First-principles data

We ran GGA-PBEsol on an C interstitial at the Σ11 (113)/[1-10] symmetric tilt GB in NiSi2 (fluorite structure) (one segregated atom for every 0.72 nm² of boundary) (remark: not checked against measurements) and found that its most negative segregation energy from an interstitial site in bulk NiSi2 (negative if segregation is favoured) is -2.04 eV.